Calculated properties

* CsCaSbCl6 (space group P312): revTPSS energy of formation -1.71 eV/atom
* Ru5CoNi2 (space group I4/mmm): DFT (PBEsol) energy of formation 0.18 eV/atom
* CO2 (space group Fm-3m): RPA@r2SCAN energy of formation 2.42 eV/atom
* C10H8Br2F2Sb2Pt (space group P-1): PET-MAD-S 1.6 (machine-learned potential) (remark: doubtful: it includes the strain energy of another functional's geometry) energy of formation -0.06 eV/atom
* NbCu3 (space group Fm-3m): DFT (PBEsol) energy of formation 0.08 eV/atom
* MgInSnP (space group P4mm): BLYP energy of formation -0.15 eV/atom
* Cd3SnS3Te (space group Amm2): DFT-LDA (remark: doubtful: it includes the strain energy of another functional's geometry) energy of formation -0.42 eV/atom
* ordered Sc0.5In0.25Ga0.25N (space group Imm2): DFT (PBEsol) energy of formation -0.97 eV/atom
* Ba4YBiO8 (space group Cmmm): HSE06 hybrid DFT energy of formation -2.57 eV/atom
* Ag4Hg5Al (space group P4/mmm): LAK (remark: doubtful: it includes the strain energy of another functional's geometry) energy of formation 0.37 eV/atom
* Ca2Au2Cu3 (space group C2/m): DFT (PBEsol) energy of formation -0.35 eV/atom
* Ti2Nb2Ge3 (space group R-3m): DFT (PBEsol) energy of formation -0.27 eV/atom
* Cs2RhCl4IBr (space group I4mm): MACE-MPA-0 (machine-learned potential) (remark: doubtful: it relaxed to a cell whose proportions differ from the given one's by over 8%) energy of formation -1.28 eV/atom
* Mn4CuC2As (space group P-6m2): HSE06 hybrid DFT (remark: doubtful) energy of formation 0.29 eV/atom
* ordered Na0.5Li0.5TaO3 (space group R3), R3 configuration, 50% heteroatomic pairs: HSE06 hybrid DFT energy of formation -2.61 eV/atom
* YScAl2N4 (space group R3m): DFT (PBEsol) energy of formation -1.51 eV/atom
* LiAlSnSe4 (space group I-4): DFT (PBEsol) energy of formation -0.72 eV/atom
* Hf3PtCu2Zn3 (space group P-62m): optB88-vdW (remark: doubtful: it includes the strain energy of another functional's geometry) energy of formation -0.37 eV/atom
* LaRhP (space group I4_1md): DFT (PBEsol) energy of formation -1.29 eV/atom
* In2SeS (space group Cm): RPA@r2SCAN energy of formation -0.67 eV/atom
* NbSi (space group Amm2): rSCAN (remark: doubtful: it includes the strain energy of another functional's geometry) energy of formation -0.35 eV/atom
* SrCoNiP2 (space group C2): r2SCAN meta-GGA energy of formation -0.87 eV/atom
* Zr3Pd4Sb4 (space group I-42m): HSE06 hybrid DFT (remark: doubtful: it includes the strain energy of another functional's geometry) energy of formation -0.96 eV/atom
* Fe3N2 (space group I4/mmm): r2SCAN meta-GGA (remark: doubtful: it includes the strain energy of another functional's geometry) energy of formation 0.16 eV/atom